DFT results

the reaction Cu(hfac)2* → Cu(CF3C(O)CC(CF3)O)(hfac)* + H* on Al/Cu-terminated θ-CuAl2(101) (hfac: hexafluoroacetylacetonate) was studied in harmonic transition-state theory on r²SCAN+rVV10//rev-vdW-DF2 (remark: the same calculation in rev-vdW-DF2 missed its lab check on barriers; a bond is so stretched that an adsorbate may be little more than its pieces; the surface itself rearranges; the barrier may be far too high, as the path may not begin at the reactant's lowest pose; it probably has a faster way to split), where its log10 of the forward rate constant in s⁻¹ (200 °C) equals -3.8, its log10 of the forward rate constant in s⁻¹ (300 °C) equals -1.0 and its log10 of the forward rate constant in s⁻¹ (400 °C) equals 1.1.
Within PBEsol ΔSCF on r²SCAN+rVV10 geometries, a C atom (in C2CoNO3; bonded to O and Co; one of 2 alike) of the adsorbed product of the step Co(CO)3(NO) → Co(CO)2(NO)* + CO on α-cristobalite SiO2(101) surface with 4.9 single silanol groups per nm² (adsorbed at an areal density of 0.61/nm²) (remark: its lab check passed, but had no case like this; the product may have lower forms) is found to have a core-level C 1s binding energy (from the vacuum level of the adsorbate-free surface, calibrated to one measured line) of 292.70 eV.